Calculated properties

cubic ZrRuCo4 in #216
functional: mBEEF
DOS near EF (about ±0.4 eV): 0.917 states/eV per atom
spin polarization around the Fermi energy: -50.03 %
largest local magnetic moment (spin contribution): 1.731 Bohr magnetons

monoclinic Ti3GeO8 in #3, neutral native O interstitial (O(i)), 24-atom supercell
functional: PBEsol+U
computed widest DOS gap near the Fermi level EF: 2.525 eV
computed ε(lowest unoccupied) − ε(highest occupied): 2.525 eV